Calculated properties

formula & symmetry & case & method & work function [eV] \\
\hline
(11$\bar{2}$0) NiCo surface & P$\bar{6}$m2, no. 187 & thickness t = 3.7 Å & DFT (LDA) & 4.92 \\
(010) NiHf$_{2}$GeSi surface & C2/m, no. 12 & thickness t = 7.7 Å & DFT (r2SCAN) & 4.39 \\